Relaxed structures from a DFT study of interstitial Zr at the 90° Shockley partial in Si (Fd-3m)

They can include metastable forms and reference structures, such as a clean host or a free molecule. Learned potentials proposed many of the starting structures, and made any amorphous part.

The defect in the dipole's cell (Si576Zr, charge +1, net moment 1 μB), relaxed in r2SCAN:
577
Lattice="18.8602 -18.9094 0.0129 21.0645 18.9094 -0.0214 0 0 15.3992" pbc="T T T"
Si 19.673 -16.151 0.026
Si 21.855 -15.347 0.024
Si 15.091 -12.995 0.018
Si 21.754 -12.99 0.015
Si 17.312 -12.2 0.015
Si 23.936 -12.16 0.013
Si 10.553 -9.862 0.017
Si 17.27 -9.835 0.012
Si 23.906 -9.819 0.01
Si 19.495 -9.051 0.011
Si 19.52 -6.691 0.012
Si 26.128 -6.7 0.003
Si 8.257 -5.883 0.011
Si 15.07 -5.896 0.005
Si 21.747 -5.903 0.01
Si 28.341 -5.935 0.026
Si 28.38 -3.591 0.037
Si 15.163 -3.53 0.005
Si 21.844 -3.545 0.012
Si 3.683 -2.76 0.02
Si 17.435 -2.757 0.007
Si 24.078 -2.758 0.005
Si 17.727 -0.407 0.015
Si 1.093 0.394 0.03
Si 19.962 0.397 0
Si 20.234 2.747 0.014
Si 7.349 2.789 0
Si 13.74 2.895 0.016
Si 22.477 3.544 0.023
Si 15.947 3.608 0.008
Si 36.255 3.552 -0.005
Si 29.357 5.834 0.039
Si 16.013 5.943 0.011
Si 22.607 5.901 0.008
Si 31.603 6.645 0.002
Si 18.222 6.714 0.005
Si 24.853 6.676 0.012
Si 24.886 9.043 0.006
Si 11.646 9.062 -0.007
Si 18.245 9.06 0.006
Si 13.85 9.827 0.028
Si 20.453 9.85 0.001
Si 27.122 9.825 0.02
Si 20.421 12.205 -0.002
Si 27.102 12.202 0.002
Si 16.019 12.945 -0.011
Si 22.63 12.993 -0.004
Si 22.539 15.352 -0.007
Si 18.108 16.128 -0.012
Si 3.357 -0.401 0.081
Si 7.633 0.426 0.07
Si 34.054 2.668 0.061
Si 29.29 3.445 0.072
Si 13.827 12.159 0.062
Si 30.594 -2.861 0.164
Si 13.345 0.613 0.263
Si 31.13 -0.619 0.674
Si 11.134 0.616 1.254
Si 33.336 -0.612 1.667
Si 11.718 -3.424 1.805
Si 10.58 2.867 1.759
Si 16.339 -16.148 1.94
Si 18.541 -15.344 1.94
Si 18.438 -12.988 1.937
Si 25.037 -12.959 1.922
Si 13.905 -12.253 1.935
Si 20.644 -12.196 1.935
Si 13.899 -9.861 1.928
Si 20.605 -9.841 1.932
Si 27.193 -9.82 1.908
Si 16.139 -9.061 1.937
Si 29.409 -9.096 1.928
Si 9.428 -9.04 1.942
Si 22.812 -9.042 1.934
Si 29.402 -6.777 1.936
Si 16.168 -6.685 1.94
Si 22.835 -6.692 1.933
Si 9.435 -6.636 1.929
Si 18.414 -5.907 1.937
Si 25.05 -5.911 1.928
Si 11.686 -5.824 1.868
Si 25.135 -3.56 1.931
Si 4.836 -3.538 1.949
Si 18.512 -3.544 1.941
Si 33.746 -2.901 1.931
Si 20.762 -2.753 1.933
Si 14.053 -2.701 1.908
Si 21.033 -0.401 1.916
Si 27.601 -0.433 1.89
Si 23.302 0.388 1.869
Si 37.715 0.4 1.915
Si 23.599 2.737 1.926
Si 4.099 2.759 1.933
Si 16.952 2.757 1.939
Si 32.717 3.389 1.93
Si 19.173 3.55 1.938
Si 25.892 3.489 1.926
Si 6.245 3.608 1.905
Si 12.711 3.731 1.921
Si 32.728 5.802 1.916
Si 19.29 5.904 1.932
Si 25.98 5.865 1.926
Si 12.736 6.038 1.932
Si 14.949 6.742 1.936
Si 21.515 6.699 1.932
Si 8.352 6.768 1.862
Si 28.264 9.029 1.943
Si 14.953 9.07 1.949
Si 21.551 9.058 1.929
Si 23.777 9.845 1.928
Si 17.151 9.852 1.93
Si 17.115 12.195 1.928
Si 23.755 12.209 1.924
Si 19.308 12.988 1.924
Si 25.979 13.005 1.928
Si 19.212 15.338 1.916
Si 21.398 16.141 1.915
Si 21.088 18.5 1.925
Si 31.593 -6.012 2.025
Si 27.352 -2.79 1.962
Si 7.058 -2.707 1.955
Si 14.523 -0.373 2.009
Si 4.488 0.411 2
Si 16.738 0.402 1.962
Si 30.366 2.642 2.044
Si 28.242 6.631 1.975
Si 31.571 -3.688 2.098
Si 6.799 -0.341 2.106
Si 29.798 0.334 2.33
Si 11.232 -0.343 3.46
Si 34.252 0.334 3.679
Si 9.476 3.683 3.696
Si 26.096 -9.069 3.839
Si 12.779 -9.03 3.843
Si 12.793 -6.63 3.822
Si 10.657 -2.649 3.752
Si 24.283 -0.408 3.826
Si 36.568 -0.418 3.785
Si 1.112 0.402 3.843
Si 26.501 0.366 3.781
Si 33.991 2.703 3.815
Si 13.679 2.783 3.828
Si 22.5 3.541 3.845
Si 36.22 3.534 3.829
Si 9.456 6.008 3.765
Si 31.606 6.637 3.846
Si 24.871 6.683 3.848
Si 24.907 9.059 3.847
Si 20.412 12.194 3.848
Si 27.146 12.25 3.849
Si 22.619 12.984 3.846
Si 22.521 15.34 3.84
Si 18.107 16.145 3.839
Si 19.674 -16.148 3.857
Si 21.855 -15.341 3.863
Si 15.077 -13.01 3.853
Si 21.751 -12.991 3.857
Si 17.302 -12.211 3.857
Si 23.94 -12.193 3.855
Si 10.55 -9.868 3.859
Si 23.898 -9.851 3.854
Si 17.271 -9.847 3.856
Si 19.495 -9.059 3.856
Si 19.522 -6.7 3.856
Si 26.095 -6.743 3.851
Si 28.309 -6.041 3.857
Si 15.054 -5.869 3.862
Si 21.746 -5.905 3.856
Si 8.32 -5.803 3.862
Si 28.327 -3.735 3.868
Si 21.843 -3.551 3.853
Si 34.816 -3.612 3.883
Si 15.123 -3.492 3.869
Si 8.311 -3.389 3.853
Si 3.657 -2.77 3.864
Si 24.069 -2.762 3.85
Si 17.415 -2.743 3.866
Si 3.343 -0.409 3.868
Si 17.712 -0.393 3.922
Si 13.426 0.426 3.901
Si 19.981 0.396 3.873
Si 20.252 2.748 3.855
Si 26.971 2.694 3.881
Si 7.306 2.892 3.856
Si 15.892 3.557 3.859
Si 29.355 5.818 3.925
Si 15.989 5.908 3.861
Si 22.622 5.904 3.85
Si 18.202 6.693 3.854
Si 11.647 6.774 3.853
Si 18.233 9.043 3.852
Si 11.641 9.093 3.861
Si 13.857 9.82 3.882
Si 20.442 9.839 3.853
Si 27.147 9.857 3.86
Si 13.84 12.143 3.916
Si 16.018 12.956 3.864
Si 30.46 -2.868 4.033
Si 29.313 3.42 4
Si 7.709 0.601 4.123
Si 29.897 -0.618 4.541
Si 9.91 0.606 5.125
Si 27.68 -0.62 5.527
Si 10.449 2.85 5.629
Si 11.708 -3.433 5.737
Si 33.405 -0.434 5.712
Si 37.708 0.393 5.701
Si 8.364 6.748 5.714
Si 21.112 18.507 5.74
Si 16.351 -16.152 5.758
Si 18.549 -15.351 5.776
Si 18.439 -12.993 5.778
Si 25.032 -12.945 5.794
Si 13.955 -12.2 5.777
Si 20.643 -12.204 5.782
Si 13.924 -9.825 5.764
Si 20.599 -9.849 5.782
Si 27.199 -9.829 5.76
Si 22.804 -9.059 5.778
Si 29.403 -9.066 5.796
Si 9.427 -9.042 5.782
Si 16.159 -9.044 5.778
Si 16.183 -6.678 5.775
Si 22.818 -6.714 5.781
Si 29.397 -6.745 5.804
Si 9.434 -6.643 5.782
Si 31.599 -5.996 5.85
Si 18.426 -5.904 5.779
Si 25.028 -5.946 5.776
Si 11.681 -5.83 5.76
Si 4.82 -3.554 5.78
Si 25.082 -3.611 5.78
Si 18.526 -3.546 5.778
Si 27.292 -2.902 5.772
Si 20.774 -2.753 5.778
Si 33.699 -2.796 5.785
Si 7.028 -2.71 5.769
Si 14.014 -2.694 5.816
Si 21.049 -0.404 5.789
Si 4.324 0.406 5.819
Si 16.579 0.408 5.845
Si 23.284 0.399 5.77
Si 23.571 2.749 5.776
Si 4.094 2.77 5.777
Si 16.942 2.751 5.784
Si 19.173 3.542 5.775
Si 25.839 3.524 5.771
Si 32.85 3.517 5.762
Si 6.248 3.629 5.798
Si 12.658 3.585 5.756
Si 12.704 5.93 5.764
Si 19.287 5.901 5.777
Si 25.969 5.889 5.783
Si 32.796 5.888 5.757
Si 14.915 6.698 5.787
Si 21.514 6.69 5.773
Si 28.232 6.657 5.824
Si 14.936 9.038 5.802
Si 21.551 9.05 5.774
Si 28.259 9.044 5.791
Si 17.142 9.82 5.779
Si 23.776 9.835 5.772
Si 17.119 12.161 5.776
Si 23.749 12.199 5.768
Si 19.305 12.987 5.771
Si 25.971 12.991 5.771
Si 19.218 15.343 5.764
Si 21.407 16.144 5.766
Si 31.57 -3.672 5.909
Si 6.531 -0.375 5.881
Si 14.259 -0.333 5.946
Si 30.628 2.673 5.919
Si 31.222 0.368 6.188
Si 9.816 -0.375 7.309
Si 26.746 0.317 7.539
Si 10.408 -2.683 7.595
Si 24.429 -0.418 7.638
Si 34.531 0.344 7.597
Si 26.976 2.681 7.649
Si 34.133 2.69 7.594
Si 9.469 3.676 7.587
Si 9.446 5.998 7.641
Si 19.668 -16.15 7.707
Si 21.851 -15.347 7.713
Si 15.116 -12.979 7.694
Si 21.753 -12.99 7.709
Si 17.331 -12.19 7.704
Si 23.935 -12.161 7.71
Si 10.555 -9.856 7.702
Si 17.28 -9.826 7.706
Si 23.905 -9.82 7.707
Si 12.796 -9.045 7.692
Si 19.503 -9.046 7.707
Si 26.112 -9.04 7.685
Si 12.817 -6.662 7.67
Si 19.523 -6.687 7.709
Si 26.127 -6.701 7.701
Si 8.256 -5.882 7.704
Si 15.073 -5.892 7.702
Si 21.749 -5.902 7.707
Si 28.34 -5.936 7.724
Si 28.377 -3.592 7.734
Si 34.806 -3.627 7.687
Si 8.185 -3.509 7.696
Si 15.165 -3.527 7.702
Si 21.843 -3.544 7.708
Si 3.683 -2.759 7.718
Si 17.437 -2.755 7.703
Si 24.075 -2.76 7.7
Si 17.728 -0.406 7.711
Si 36.742 -0.419 7.661
Si 1.093 0.395 7.726
Si 19.964 0.397 7.693
Si 20.237 2.747 7.703
Si 7.347 2.789 7.7
Si 13.741 2.895 7.717
Si 22.48 3.544 7.697
Si 15.948 3.607 7.708
Si 36.31 3.568 7.67
Si 29.368 5.812 7.739
Si 16.013 5.942 7.711
Si 22.604 5.902 7.702
Si 11.649 6.741 7.684
Si 18.222 6.713 7.704
Si 24.848 6.679 7.701
Si 31.616 6.655 7.673
Si 24.886 9.045 7.702
Si 11.645 9.063 7.692
Si 18.246 9.059 7.706
Si 13.849 9.829 7.728
Si 20.453 9.849 7.699
Si 27.123 9.824 7.713
Si 20.422 12.205 7.696
Si 27.102 12.201 7.702
Si 16.019 12.946 7.691
Si 22.631 12.994 7.695
Si 22.54 15.352 7.691
Si 18.109 16.128 7.689
Si 3.357 -0.4 7.778
Si 7.633 0.426 7.77
Si 29.27 3.414 7.763
Si 13.825 12.163 7.762
Si 30.587 -2.841 7.87
Si 13.346 0.613 7.963
Si 31.109 -0.588 8.383
Si 11.134 0.616 8.954
Si 33.322 -0.59 9.361
Si 11.719 -3.424 9.505
Si 10.579 2.867 9.46
Si 33.103 3.498 9.516
Si 32.869 5.929 9.54
Si 16.373 -16.144 9.624
Si 18.566 -15.342 9.633
Si 18.446 -12.986 9.631
Si 25.033 -12.959 9.622
Si 14.009 -12.184 9.632
Si 20.649 -12.196 9.633
Si 13.939 -9.813 9.621
Si 20.605 -9.842 9.631
Si 27.191 -9.819 9.608
Si 29.408 -9.095 9.628
Si 9.416 -9.035 9.617
Si 16.17 -9.029 9.635
Si 22.811 -9.047 9.633
Si 29.401 -6.775 9.636
Si 16.183 -6.662 9.638
Si 22.828 -6.7 9.632
Si 9.433 -6.629 9.625
Si 18.425 -5.894 9.636
Si 25.04 -5.927 9.627
Si 11.688 -5.824 9.565
Si 25.112 -3.582 9.629
Si 4.836 -3.537 9.648
Si 18.517 -3.535 9.639
Si 33.742 -2.884 9.628
Si 14.055 -2.701 9.607
Si 20.764 -2.75 9.63
Si 27.545 -0.488 9.581
Si 21.029 -0.4 9.612
Si 23.296 0.384 9.561
Si 37.724 0.402 9.611
Si 23.574 2.736 9.612
Si 4.089 2.759 9.631
Si 16.958 2.756 9.638
Si 19.181 3.548 9.634
Si 25.853 3.495 9.58
Si 6.237 3.608 9.603
Si 12.712 3.731 9.622
Si 19.291 5.903 9.63
Si 25.964 5.869 9.617
Si 12.736 6.038 9.632
Si 14.949 6.741 9.636
Si 21.515 6.698 9.629
Si 8.349 6.768 9.562
Si 28.257 9.025 9.64
Si 14.953 9.069 9.647
Si 21.552 9.057 9.627
Si 23.776 9.845 9.625
Si 17.151 9.851 9.631
Si 17.116 12.194 9.628
Si 23.754 12.21 9.623
Si 19.31 12.986 9.623
Si 25.978 13.006 9.626
Si 19.217 15.336 9.614
Si 21.401 16.141 9.614
Si 21.094 18.5 9.623
Si 31.592 -6.006 9.724
Si 27.323 -2.828 9.661
Si 7.058 -2.708 9.655
Si 14.525 -0.373 9.709
Si 4.487 0.412 9.699
Si 16.741 0.402 9.661
Si 28.23 6.621 9.655
Si 31.569 -3.679 9.797
Si 6.798 -0.341 9.806
Si 30.114 2.561 9.801
Si 29.708 0.279 10.049
Si 11.232 -0.343 11.161
Si 34.28 0.326 11.363
Si 9.473 3.683 11.395
Zr 31.568 4.103 11.435
Si 26.094 -9.072 11.54
Si 12.797 -9.026 11.542
Si 12.794 -6.625 11.523
Si 10.658 -2.65 11.452
Si 24.244 -0.431 11.527
Si 36.587 -0.423 11.483
Si 26.459 0.307 11.48
Si 1.114 0.402 11.544
Si 34.179 2.687 11.504
Si 13.683 2.783 11.527
Si 22.5 3.54 11.549
Si 36.334 3.562 11.546
Si 22.617 5.903 11.55
Si 9.455 6.008 11.464
Si 24.864 6.684 11.545
Si 31.685 6.721 11.52
Si 24.904 9.059 11.546
Si 20.413 12.193 11.548
Si 27.144 12.251 11.547
Si 22.62 12.983 11.546
Si 22.522 15.34 11.54
Si 18.115 16.14 11.537
Si 19.671 -16.148 11.566
Si 21.852 -15.342 11.568
Si 15.118 -12.991 11.56
Si 21.748 -12.992 11.561
Si 17.332 -12.198 11.561
Si 23.938 -12.194 11.557
Si 23.896 -9.852 11.556
Si 10.538 -9.805 11.554
Si 17.281 -9.836 11.557
Si 19.503 -9.055 11.558
Si 19.522 -6.698 11.557
Si 26.091 -6.745 11.553
Si 28.307 -6.045 11.559
Si 15.059 -5.867 11.563
Si 21.744 -5.91 11.557
Si 8.32 -5.805 11.562
Si 28.32 -3.739 11.572
Si 21.831 -3.558 11.554
Si 34.817 -3.603 11.576
Si 15.124 -3.49 11.57
Si 8.31 -3.389 11.553
Si 3.658 -2.769 11.563
Si 24.053 -2.78 11.551
Si 17.417 -2.742 11.567
Si 3.343 -0.408 11.568
Si 17.713 -0.393 11.623
Si 13.428 0.425 11.6
Si 19.983 0.395 11.574
Si 26.786 2.647 11.572
Si 20.254 2.748 11.557
Si 7.301 2.892 11.555
Si 15.897 3.556 11.558
Si 29.273 5.782 11.628
Si 15.99 5.908 11.56
Si 18.204 6.691 11.554
Si 11.645 6.774 11.553
Si 18.235 9.041 11.551
Si 11.64 9.094 11.56
Si 13.857 9.82 11.579
Si 20.443 9.838 11.553
Si 27.143 9.858 11.556
Si 13.841 12.142 11.611
Si 16.018 12.962 11.562
Si 30.455 -2.876 11.737
Si 7.707 0.601 11.822
Si 29.027 3.353 11.799
Si 29.878 -0.634 12.256
Si 9.909 0.607 12.823
Si 27.669 -0.622 13.24
Si 10.448 2.85 13.326
Si 11.709 -3.433 13.438
Si 33.412 -0.419 13.401
Si 37.714 0.394 13.403
Si 8.363 6.748 13.414
Si 21.116 18.507 13.442
Si 16.364 -16.154 13.499
Si 18.559 -15.352 13.502
Si 18.44 -12.995 13.492
Si 25.031 -12.945 13.496
Si 13.979 -12.203 13.479
Si 20.644 -12.204 13.489
Si 13.924 -9.827 13.471
Si 20.598 -9.85 13.487
Si 27.198 -9.829 13.461
Si 22.804 -9.06 13.481
Si 29.403 -9.066 13.496
Si 9.418 -9.041 13.503
Si 16.161 -9.045 13.479
Si 16.182 -6.679 13.478
Si 22.817 -6.715 13.483
Si 29.398 -6.745 13.505
Si 9.433 -6.639 13.485
Si 31.603 -6.004 13.547
Si 18.426 -5.906 13.481
Si 25.026 -5.948 13.479
Si 11.682 -5.83 13.463
Si 4.82 -3.554 13.48
Si 25.077 -3.614 13.483
Si 18.524 -3.548 13.481
Si 27.286 -2.906 13.477
Si 20.771 -2.756 13.482
Si 33.7 -2.788 13.479
Si 7.028 -2.711 13.469
Si 14.015 -2.694 13.518
Si 21.044 -0.407 13.495
Si 4.324 0.406 13.521
Si 16.581 0.408 13.546
Si 23.278 0.393 13.48
Si 23.546 2.745 13.497
Si 4.092 2.77 13.482
Si 16.945 2.751 13.486
Si 19.177 3.541 13.479
Si 25.806 3.525 13.512
Si 32.972 3.457 13.511
Si 6.246 3.629 13.5
Si 12.659 3.585 13.454
Si 12.705 5.93 13.462
Si 19.288 5.9 13.478
Si 25.957 5.89 13.48
Si 32.821 5.903 13.501
Si 14.915 6.698 13.485
Si 21.516 6.689 13.476
Si 28.219 6.663 13.535
Si 14.936 9.038 13.5
Si 21.551 9.049 13.475
Si 28.25 9.05 13.489
Si 17.143 9.82 13.477
Si 23.776 9.833 13.474
Si 17.119 12.162 13.472
Si 23.749 12.198 13.469
Si 19.306 12.985 13.471
Si 25.97 12.991 13.471
Si 19.22 15.341 13.465
Si 21.408 16.143 13.466
Si 31.577 -3.682 13.604
Si 6.531 -0.376 13.582
Si 14.26 -0.333 13.647
Si 30.555 2.641 13.632
Si 31.218 0.36 13.889
Si 9.816 -0.374 15.007
Si 26.753 0.327 15.25
Si 10.408 -2.682 15.295
Si 24.434 -0.415 15.346
Si 34.526 0.339 15.301
Si 9.471 3.676 15.285
Si 9.447 5.998 15.34
Si 12.789 -9.052 15.396
Si 26.113 -9.039 15.387
Si 12.815 -6.666 15.374
Si 34.806 -3.628 15.382
Si 8.185 -3.51 15.397
Si 36.742 -0.417 15.359
Si 26.989 2.688 15.377
Si 11.65 6.741 15.383
